Calculated properties

r2SCAN-D4//ωB97X-D3(BJ) run on dissociative electron capture by gaseous InCl2(OSiH3) to give InCl(OSiH3)⁻ and atomic chlorine (remark: not checked against measurements) finished: thermochemical threshold energy at 0 K = 0.40 eV
PBE0-D3(BJ)//ωB97X-D3(BJ) run on gas-phase dissociative electron attachment e⁻ + Hf(NH2)2(NMe2)2 → Hf(NH2)2(NMe2)⁻ + NMe2 (remark: not checked against measurements) finished: thermochemical threshold energy at 0 K = 3.73 eV
r2SCAN-D4//ωB97X-D3(BJ) run on the gas-phase dissociative ionization e⁻ + FeCpCl(CO) → FeCp(CO)⁺ + Cl + 2 e⁻ (remark: not checked against measurements; a ground state's spin is unsure) finished: thermochemical threshold energy at 0 K = 10.89 eV
B2GP-PLYP-D3(BJ)//ωB97X-D3(BJ) run on gas-phase dissociative electron attachment e⁻ + tBuCOOH → (CH3)3CCO⁻ + OH, parent molecule: pivalic acid (remark: not checked against measurements) finished: thermochemical threshold energy at 0 K = 4.16 eV
PBE0-D3(BJ)//ωB97X-D3(BJ) run on gas-phase dissociative electron attachment e⁻ + Zr(NH2)(NMe2) → Zr(NH2)⁻ + NMe2 (remark: not checked against measurements; a ground state's spin is unsure) finished: thermochemical threshold energy at 0 K = 3.25 eV
B2GP-PLYP-D3(BJ)//ωB97X-D3(BJ) run on the gas-phase dissociative electron attachment e⁻ + SeCl(NMe2) → Se(NMe2) + Cl⁻ (remark: not checked against measurements) finished: thermochemical threshold energy at 0 K = -1.03 eV
PBE0-D3(BJ)//ωB97X-D3(BJ) run on the gas-phase ion-pair formation e⁻ + BMe2(NCO) → BMe2⁺ + NCO⁻ + e⁻ (remark: not checked against measurements) finished: thermochemical threshold energy at 0 K = 8.45 eV
B2GP-PLYP-D3(BJ)//ωB97X-D3(BJ) run on dissociative electron capture by gaseous TaF4(OH) to give TaF3(OH)⁻ and atomic fluorine (remark: not checked against measurements) finished: thermochemical threshold energy at 0 K = 4.52 eV
ωB97M-V//ωB97X-D3(BJ) run on gas-phase dissociative electron attachment e⁻ + BEtCl → BCl + C2H5⁻ (remark: not checked against measurements) finished: thermochemical threshold energy at 0 K = 2.78 eV
r2SCAN-D4//ωB97X-D3(BJ) run on gas-phase dissociative ionization e⁻ + ZrCp(NMe2)2 → ZrCp(NMe2) + NMe2⁺ + 2 e⁻ (remark: not checked against measurements; a ground state's spin is unsure; the ion is taken intact, though it has a lower isomer) finished: thermochemical threshold energy at 0 K = 12.22 eV
B2GP-PLYP-D3(BJ)//ωB97X-D3(BJ) run on ionizing collision of an electron with a free SnOCl molecule producing SnCl + O⁺ + 2e (remark: not checked against measurements) finished: thermochemical threshold energy at 0 K = 16.94 eV
r2SCAN-D4//ωB97X-D3(BJ) run on gas-phase DEA reaction AlF2Cl + e⁻ → AlF2 + Cl⁻ (remark: not checked against measurements) finished: thermochemical threshold energy at 0 K = 1.33 eV